Computed values

At the PBEsol + Kubo-Greenwood level, antisite disorder in RuAl in Pm-3m (long-range order parameter 0.00, where 1 is ordered and 0 random, begun with parallel moments, atoms at rest, averaged over directions) (remark: not checked against measurements; a cell changed shape, which a film might not allow; it may no longer have this structure; relaxed without spin) shows a spin-up residual resistivity (spin parallel to the initial moments) of 370 uOhm cm and a spin-down residual resistivity (spin antiparallel to the initial moments) of 370 uOhm cm.